First-principles data

compound  space group  theory  electron band mass [m_0]
tetragonal ScInN₂  P4/mmm, #123  DFT-PBEsol  0.12
trigonal Zr₂As₂S  P3̄m1, #164  DFT (r2SCAN)  0.50